Computed values

## rhombohedral TiW2Si2C5 (space group No. 160), neutral W-on-Si antisite (site 1 of 2), 40-site supercell, all Δμ = 0 relative to the elemental phases
PBEsol results
ΔE_f: 1.58 eV

## orthorhombic SrCO3 (strontium carbonate) (space group No. 40), (110)-oriented surface, 8.0 Å slab
PBEsol results
E_vac − E_CBM: 1.52 eV

## orthorhombic Bi4Y2La3Sb (space group No. 44)
r2SCAN results
mean atomic volume: 34.4 A^3/atom

## tetragonal Rb2PdI6 (rubidium hexaiodopalladate) (space group No. 87)
BLYP results
remark: doubtful: the gap is so narrow that the bands may be inverted
conduction-band effective mass: 0.44 m_e

## monoclinic In6RhPt7Sc2 (space group No. 6)
PET-OMat-S (machine-learned potential) results
VRH shear modulus G: 18.09 GPa
polycrystalline Young's modulus (Hill): 51.95 GPa
frequency of the highest optical mode at Γ in the computed cell: 223.1 cm-1
isotropic Poisson ratio (VRH): 0.436
polycrystalline longitudinal sound velocity: 3.498 km s⁻¹
transverse sound velocity v_t of the polycrystalline aggregate: 1.181 km s⁻¹

## tetragonal Al5Ni2Rh2Ir (space group No. 123)
r2SCAN results
formation energy from the elements: -0.95 eV atom⁻¹

## monoclinic Ag3Pt (space group No. 12)
LDA results
remark: doubtful: it includes the strain energy of another functional's geometry
formation energy from the elements: 0.04 eV atom⁻¹

## Mg8LaSb6 (space group R-3), Pb substituting for Sb, 1 in 12
r2SCAN+SOC results
remark: doubtful
average DOS within approximately ±0.4 eV of the Fermi level: 0.183 states/eV per atom

## orthorhombic CdPbSTe (space group No. 25), neutral Cd-site vacancy, calculated in a cell of 32 atoms
LDA results
remark: doubtful: a reported test of magnetic order or of stability may not show what is said of it
computed maximum gap around the Fermi energy: 0.375 eV
computed occupied-unoccupied gap: 0.375 eV

## monoclinic BiSb3Se4Te2 (space group No. 8), two-dimensional crystal, 3L
rVV10 results
energy of cleavage: 0.43 J m⁻²

## tetragonal In6Pt4Ba (space group No. 121), (001)-oriented surface, 10.0 Å slab
r2SCAN+D3(BJ)-ATM results
computed VBM–CBM gap: 0.00 eV

## tetragonal Ni2La2O5 (space group No. 84), (110)-oriented surface, 9.3 Å slab
HISS+SOC results
remark: doubtful: it includes the strain energy of another functional's geometry
surface energy: 1.36 J m⁻²